Calculations on a neutral Al vacancy (V_Al) (10-fold site) in Al4CuPt (space group R-3m, no. 166) (supercell size: 24 atoms) with LDA yield an average DOS within approximately ±0.4 eV of the Fermi level of 0.352 states/eV per atom.
With PBEsol, we obtain for a neutral Se vacancy (next to 1 Hf, 3 Se and 3 Zr) in HfZrSe4 (space group R-3m) (24-atom cell) an average DOS within approximately ±0.4 eV of the Fermi level of 0.356 states/eV per atom.
With PBE, we obtain for ordered LaGe0.5Si0.5 (space group Amm2, no. 38) an average DOS within approximately ±0.4 eV of the Fermi level of 0.822 states/eV per atom.
Calculations on InSc2BiN4 (space group P4/mmm, no. 123) with PBE yield an average DOS within approximately ±0.4 eV of the Fermi level of 0.141 states/eV per atom.
Calculations on a neutral O interstitial defect (O_i) in WNb4CN4 (space group P3m1, no. 156) (supercell size: 40 atoms) with PBEsol yield an average DOS within approximately ±0.4 eV of the Fermi level of 0.232 states/eV per atom.
Calculations on Ta incorporated on the W sublattice (Ta_W) in ordered W0.5Mo0.5N (space group Pmc21, no. 26) (doped with 25% tantalum) with LDA (VWN) yield an average DOS within approximately ±0.4 eV of the Fermi level of 0.411 states/eV per atom.
With PBEsol, we obtain for Ni substituting for Co in CoTe2 (space group Pnnm) (1 in 8) an average DOS within approximately ±0.4 eV of the Fermi level of 0.716 states/eV per atom.
With PBE, we obtain for a Co substitutional (Co_Cu) in Cu (copper) (space group Fm-3m, no. 225) (sublattice concentration 1/27) an average DOS within approximately ±0.4 eV of the Fermi level of 0.380 states/eV per atom, a total magnetic moment per cell of 0.065 μ_B, a largest single-site spin moment (m_max) of 0.072 μ_B and a spin polarization P close to the Fermi level of -24.69 %.
Calculations on neutral Fe on the Ni site (Fe_Ni) (next to 4 Fe, 6 Ni and 2 Pt) in Ni5Pt4Fe3 (space group P2/m, no. 10) (supercell size: 24 atoms) with PBEsol yield an average DOS within approximately ±0.4 eV of the Fermi level of 0.903 states/eV per atom, a spin polarization P close to the Fermi level of -44.62 %, a total magnetic moment per cell of 29.76 μ_B and a largest single-site spin moment (m_max) of 3.027 μ_B.
With PBEsol, we obtain for NiAgIn4 (space group I422) an average DOS within approximately ±0.4 eV of the Fermi level of 0.482 states/eV per atom.
With PBE, we obtain for CoNiSi2 (space group P21) an average DOS within approximately ±0.4 eV of the Fermi level of 0.377 states/eV per atom.
Calculations on a neutral Ti vacancy (site 1 of 2) in HfZrTi4N6 (space group C2/m) (24-atom cell) with LDA yield an average DOS within approximately ±0.4 eV of the Fermi level of 0.343 states/eV per atom.
With vdW-DF-cx, we obtain for P incorporated on the Se sublattice (P_Se) in 1T-platinum diselenide (doped with 8.33% phosphorus) (remark: doubtful: the average over energy may be far from the value at the Fermi level itself, and can even change the other way) an average DOS within approximately ±0.4 eV of the Fermi level of 0.221 states/eV per atom.
With PBE, we obtain for a free-standing 2D crystal of Sn3Zr2HfSe12 an average DOS within approximately ±0.4 eV of the Fermi level of 0.228 states/eV per atom and an enthalpy of mixing from the two-dimensional end members HfSnSe4 and ZrSnSe4 of the same structure type of 0.015 meV/atom.
With PBE, we obtain for Al2Pb (space group P-3m1, no. 164) an average DOS within approximately ±0.4 eV of the Fermi level of 0.473 states/eV per atom.
With PBEsol, we obtain for a neutral Si vacancy (V_Si) in ZrCo2Si2 (space group I4/mmm, no. 139) (supercell size: 25 atoms) an average DOS within approximately ±0.4 eV of the Fermi level of 0.726 states/eV per atom.
Calculations on AuPtAg (space group C2/c, no. 15) with PBEsol yield an average DOS within approximately ±0.4 eV of the Fermi level of 0.488 states/eV per atom and an E_mix (ref. Ag2Au and Pt2Au, both C2/c) of -1.228 meV/atom.
Calculations on Ag incorporated on the Hg sublattice (Ag_Hg) in CuBa2HgO4 (space group P4/mmm, no. 123) (sublattice concentration 1/4) with PBEsol yield an average DOS within approximately ±0.4 eV of the Fermi level of 0.171 states/eV per atom.
With r2SCAN, we obtain for a neutral Ti vacancy in ZrTi2Ga4 (space group I4/mmm) (28-atom cell) an average DOS within approximately ±0.4 eV of the Fermi level of 0.610 states/eV per atom.
With PBEsol, we obtain for Sb incorporated on the Si sublattice (Sb_Si) (site 2 of 2) in Si4Ge3C (space group R3m, no. 160) (+3% biaxial strain in the (111) plane, 1/16 doping) an average DOS within approximately ±0.4 eV of the Fermi level of 0.150 states/eV per atom.
Calculations on Ba incorporated on the Ca sublattice (Ba_Ca) in PtCaSi3 (space group I4mm, no. 107) (sublattice concentration 1/5) with LDA yield an average DOS within approximately ±0.4 eV of the Fermi level of 0.298 states/eV per atom.
Calculations on ReMo2TiS8 (space group Pmm2, no. 25) with r2SCAN+SOC yield an average DOS within approximately ±0.4 eV of the Fermi level of 0.397 states/eV per atom.
Calculations on a neutral H interstitial defect (H_i) in Ru2B3 (space group P63/mmc, no. 194) (supercell size: 40 atoms) with r2SCAN+rVV10 yield an average DOS within approximately ±0.4 eV of the Fermi level of 0.205 states/eV per atom.
Calculations on Zn incorporated on the Fe sublattice (Zn_Fe) (12-fold site) in Fe2As (diiron arsenide) (space group P4/nmm, no. 129) (sublattice concentration 1/16) with PBEsol yield an average DOS within approximately ±0.4 eV of the Fermi level of 1.021 states/eV per atom, a spin polarization P close to the Fermi level of -46.60 %, a total magnetic moment per cell of 22.19 μ_B and a largest single-site spin moment (m_max) of 1.973 μ_B.
Calculations on a free-standing 2D crystal of WTi2Se3Te3 with r2SCAN yield an average DOS within approximately ±0.4 eV of the Fermi level of 0.618 states/eV per atom and an average in-plane Young's modulus of the sheet of 64.69 N/m.
With TPSS, we obtain for Nb incorporated on the Ti sublattice (Nb_Ti) (14-fold site) in ordered TiGe0.5Si1.5 (space group P2/c, no. 13) (doped with 8.33% niobium) an average DOS within approximately ±0.4 eV of the Fermi level of 0.341 states/eV per atom.
With r2SCAN, we obtain for Ni2AgIn (space group P-6m2) an average DOS within approximately ±0.4 eV of the Fermi level of 0.702 states/eV per atom.
With LDA, we obtain for Se incorporated on the P sublattice (Se_P) in In2TeP (space group R-3m, no. 166) (sublattice concentration 1/7) an average DOS within approximately ±0.4 eV of the Fermi level of 0.253 states/eV per atom.
Calculations on Ag substituting for Sn in Cd2SnS2Se (space group I4mm) (1 in 5) with PBEsol yield an average DOS within approximately ±0.4 eV of the Fermi level of 0.176 states/eV per atom.
Calculations on Pb incorporated on the Pt sublattice (Pb_Pt) in L11 PdPt (sublattice concentration 1/16) with r2SCAN (remark: doubtful) yield an average DOS within approximately ±0.4 eV of the Fermi level of 1.414 states/eV per atom.
With PBE+D3(BJ), we obtain for NbTa2Se2Te4 (space group Cm, no. 8) an average DOS within approximately ±0.4 eV of the Fermi level of 0.375 states/eV per atom.
Calculations on TlCu2Se2 (space group I4/mmm, no. 139) with LDA yield an average DOS within approximately ±0.4 eV of the Fermi level of 0.485 states/eV per atom.